Compound & System & Method & Remark & Result \\
\hline
OH-terminated amorphous SiO2 (4.1 OH nm⁻²) & band of the C-C stretch of CH3 bonded to C (mixed with the C-C stretch of CH2 bonded to C and Si; one mode per cell) at the reacting site after the step O-H* + Si(nPr)(OMe)3 → O-Si(nPr)(OMe)2* + MeOH, 1.5 nm² per periodic cell & DFT-PBEsol & such values missed their lab check in r2SCAN+rVV10; one small patch, and a learned potential made the glass; another conformer than in r2SCAN+rVV10; the product may have lower forms & harmonic frequency 1032 cm⁻¹ \\
Si(001)-(2×1) surface terminated with hydrogen except at the reaction site & band of the rock of SiH3 bonded to Si (2 modes per cell) at the reacting site after the step SiH3CH3(g) → SiH3* + CH3* (at the two atoms of one dimer (bare Si and bare Si)), 2.4 nm² per periodic cell & rev-vdW-DF2 & the product may have lower forms & intensity-weighted average harmonic wavenumber 500 cm⁻¹ \\